Simulation summary

Task: estimate the rVV10 result for WVS₂Se₂ in Pm.
Answer: density of states N(E) averaged over approximately EF ± 0.4 eV 0.277 states/eV per atom, near-EF spin polarization -34.69 % and maximum spin magnetic moment on a single atom 0.806 Bohr magnetons

Task: estimate the LDA result for ScSb3Se6 in P1.
Answer: theoretical maximum gap around the Fermi energy 0.365 eV and theoretical highest occupied to lowest unoccupied eigenvalue gap 0.365 eV

Task: estimate the rev-vdW-DF2 result for SnWS3Se in C2/m.
Answer: heat of formation -0.38 eV per atom

Task: estimate the MACE-MPA-0 (machine-learned potential) result for a (101) slab of Fe₅Al₄Si in P4/mmm (11.0 Å film).
Answer: E_surf 2.22 J/m2

Task: estimate the r²SCAN result for Pb₃ZnSTe₂Se in Pm.
Answer: Voigt–Reuss–Hill shear modulus 12.87 GPa, E_VRH 33.35 GPa, maximum zone-centre vibrational frequency of the computational cell 211.7 cm-1, ΔE_mix vs. Amm2 Pb₃ZnSTe₃ and Amm2 Pb₃ZnSSe₃ 10.86 meV/atom, isotropic Poisson ratio (VRH) 0.295 and polycrystalline P-wave velocity 2.514 km s⁻¹

Q: What does PBEsol give for neutral V_Sn in zinc-blende SnC in F-43m (32-atom cell) (remark: doubtful)?
A: The theoretical maximum gap around the Fermi energy is 0.279 eV.

Q: What does PBEsol give for Ag2CuPS4 in I-4?
A: The mh* (harmonic average over directions) is 0.805 mₑ, the Voigt–Reuss–Hill shear modulus is 14.51 GPa, the E_VRH is 40.90 GPa, the single-crystal elastic constant C11 is 97.14 GPa and the single-crystal elastic constant C12 is 71.08 GPa.

Task: estimate the HSE06 result for the (11-20) surface of Zr3NbGa2C2 in P3m1 (4.9 Å film).
Answer: density of states N(E) averaged over approximately EF ± 0.2 eV 0.404 states/eV per atom

Q: What does PBEsol give for the (101) surface of Pt3Cu4 in I4/mmm (8.2 Å film)?
A: The workfunction is 5.04 eV.

Q: What does LDA (VWN) give for Sn substituting for In (site 1 of 4) in Mg2In9Ga in P4/mmm (11.1% Sn)?
A: The density of states N(E) averaged over approximately EF ± 0.4 eV is 0.507 states/eV per atom.

Task: estimate the SevenNet-l3i5+D3(BJ) (machine-learned potential) result for Ti₃Pt₂NiSi₃ in Imm2.
Answer: lowest zone-center optical phonon frequency (negative if imaginary) 84.20 cm-1

Task: estimate the BEEF-vdW result for Ca₄CuAg₃Co₂O₄S₄ in C222 (remark: doubtful).
Answer: maximum spin magnetic moment on a single atom 1.575 Bohr magnetons

Q: What does TASK give for GeSiO4 in Cmmm?
A: The theoretical lowest direct band-gap energy E_dir is 5.215 eV.

Task: estimate the r²SCAN result for IrNiCuAl in F-43m.
Answer: heat of formation -0.41 eV per atom

Q: What does PBEsol give for RhGeO₄ in Cmmm (remark: without LO-TO splitting)?
A: The ω_max(Γ) is 794 cm-1.

Task: estimate the r²SCAN result for Mn substituting for Mo (12-fold site) in Mo3Al8 in C2/m (1 in 9).
Answer: density of states N(E) averaged over approximately EF ± 0.4 eV 0.249 states/eV per atom, near-EF spin polarization -7.10 %, total magnetization of the cell 2.385 Bohr magnetons and maximum spin magnetic moment on a single atom 2.669 Bohr magnetons

Task: estimate the PET-MAD-S 1.6 (machine-learned potential) result for Cd_Ga (8-fold site) in Y₂Pt₄NiGa₃ in C222 (1 in 9).
Answer: energy of substitution 0.85 eV

Q: What does SCAN+rVV10 give for Ta₈BP₃ in P422?
A: The theoretical band gap is 0.00 eV.

Q: What does HSE06 give for Ba3Zn2Sn4 in C2/m?
A: The mean atomic volume is 33.0 Å³ per atom.

Q: What does PBEsol give for neutral V_O (site 3 of 3) in K₂SrTa₂O₇ in I4/mmm (24-atom cell, from the pure elements)?
A: The formation enthalpy is 6.35 eV.

Q: What does MS-PBEl give for a (100) slab of Ti₃B₄ in Immm (7.6 Å film)?
A: The density of states N(E) averaged over approximately EF ± 0.2 eV is 0.435 states/eV per atom.

Q: What does MACE-MPA-0+D3(BJ) (machine-learned potential) give for Ga3AlBAs5 in Imm2?
A: The Voigt–Reuss–Hill shear modulus is 33.38 GPa, the E_VRH is 87.47 GPa, the isotropic Poisson ratio (VRH) is 0.310, the Vickers hardness predicted by an empirical model is 5.040 GPa, the polycrystalline P-wave velocity is 4.959 km s⁻¹ and the speed of sound (shear waves, polycrystal) is 2.601 km s⁻¹.

Task: estimate the rVV10 result for LaIBr in P21/m.
Answer: theoretical band gap 0.00 eV

Q: What does PBEsol give for the (11-20) surface of BaRhCu2 in R3m (6.4 Å film)?
A: The E_surf is 1.10 J/m2.